At the r²SCAN level, the (0001) surface plane of YRu3B2 (space group P6/mmm, #191) (half a plane of YB2 termination above 3 Ru) shows a workfunction of 3.54 eV. According to r²SCAN, the (10-11) surface plane of MnNb4S8 (space group P6_3/mmc, #194) (half a plane of S termination above Mn, 2 S, 2 S and 4 Nb) has a workfunction of 5.44 eV. According to r²SCAN, the (0001) surface of HfRuGe (space group P-62m) (ending in Hf3Ge over Ru3Ge2) has a workfunction of 4.10 eV. At the r²SCAN level, the (0001) surface plane of Zr6NiAs2 (space group P-62m, #189) (Zr3As2 termination above Zr3Ni) shows a workfunction of 3.42 eV. At the r²SCAN level, the (112) surface plane of SrZn2AlGe (space group Imm2, #44) (Ge termination above SrZnAl) shows a workfunction of 4.07 eV. According to r²SCAN, the (0001) surface plane of TbAuIn (space group P-62m, #189) (Tb3Au termination above Au2In3) has a workfunction of 3.11 eV. According to r²SCAN, the (001) surface of Zr4N (space group Cmce) (ending in N over Zr) has a workfunction of 4.30 eV. At the r²SCAN level, the (110) surface plane of Sc4O (space group Cmce, #64) (half a plane of O termination above 2 Sc) shows a workfunction of 3.36 eV. According to r²SCAN, the (10-11) surface plane of La2RhAl3 (space group P6_3/mmc, #194) (half a plane of La termination above La and 2 Al) has a workfunction of 2.61 eV. At the r²SCAN level, the (111) surface plane of Sr2Pt2Ge (space group Fdd2, #43) (Sr termination above Ge) shows a workfunction of 2.12 eV. At the r²SCAN level, the (0001) surface plane of molybdenum dinitride (MoN2) (space group P-6m2, #187) (N termination above Mo) shows a workfunction of 6.74 eV. According to r²SCAN, the (10-11) surface plane of Ni3Cu (space group P-6m2, #187) (half a plane of Ni termination above Cu) has a workfunction of 4.71 eV. At the r²SCAN level, the (001) surface of Sr13Si14O (space group C2/m) (ending in half a plane of SrO over Si) shows a workfunction of 2.80 eV. According to r²SCAN+rVV10, the (001) surface plane of Cu2CdSnTe2S2 (space group Fmm2, #42) (half a plane of Cu termination above 2 Te) has a workfunction of 4.29 eV. According to r²SCAN, the (010) surface of CoAl2Si2 (space group C2/m) (ending in CoAl2Si2 over CoAl2Si2) has a workfunction of 4.77 eV. According to r²SCAN, the (001) surface plane of CaPt2Ge2 (space group P4/nmm, #129) (Ca termination above Pt) has a workfunction of 2.24 eV. At the r²SCAN level, the (0001) surface plane of Y2Ru3Ir (space group P6_3/mmc, #194) (Y termination above 3 Ru) shows a workfunction of 2.00 eV. At the r²SCAN level, the (100) surface plane of Fe8Al (space group I4/mmm, #139) (3 Fe termination above 3 Fe) shows a workfunction of 3.73 eV. At the r²SCAN level, the (001) surface plane of D022 niobium trialuminide (2 Al termination above NbAl) shows a workfunction of 4.27 eV. According to r²SCAN, the (110) surface plane of NaCl-type tin monophosphide (half a plane of SnP termination above SnP) has a workfunction of 4.44 eV. At the r²SCAN level, the (001) surface of D022 NbPd3 (space group I4/mmm) (ending in 2 Pd over NbPd) shows a workfunction of 4.34 eV. According to r²SCAN, the (0001) surface plane of TmIr3B2 (space group P6/mmm, #191) (TmB2 termination above 3 Ir) has a workfunction of 3.10 eV. At the r²SCAN level, the (10-11) surface of Nb2Mn3Ni (space group P63/mmc) (ending in half a plane of Nb over NbMn) shows a workfunction of 4.16 eV. At the r²SCAN level, the (110) surface plane of Gd2Cu2Cd (space group P4/mbm, #127) (Gd termination above Cu) shows a workfunction of 3.16 eV. At the r²SCAN+rVV10 level, the (001) surface plane of Y4IrTe2Se (space group P2/m, #10) (half a plane of Te termination above 2 Y) shows a workfunction of 4.61 eV. According to r²SCAN, the (001) surface of LaIrGe3 (space group I4mm) (ending in half a plane of Ge over La) has a workfunction of 3.89 eV. According to r²SCAN+rVV10, the (131) surface plane of LaY5Sb6 (space group C2/m, #12) (LaY5Sb6 termination above LaY5Sb6) has a workfunction of 4.06 eV. According to r²SCAN, the (131) surface plane of Sc6N5 (space group C2/m, #12) (Sc6N5 termination above Sc6N5) has a workfunction of 2.50 eV. At the r²SCAN level, the (10-10) surface plane of Sc6IrSb2 (space group P-62m, #189) (Sc termination above Sb) shows a workfunction of 3.28 eV. According to r²SCAN, the (0001) surface of Ce3Al4Si6 (space group P-3m1) (ending in Al over Si and Ce) has a workfunction of 4.23 eV. According to r²SCAN, the (0001) surface plane of ScMgPd2Ga2 (space group P-3m1, #164) (PdGa termination above Sc) has a workfunction of 4.53 eV. At the r²SCAN level, the (100) surface plane of Pd2Sb (space group Cmc2_1, #36) (Pd2Sb termination above Pd2Sb) shows a workfunction of 4.63 eV.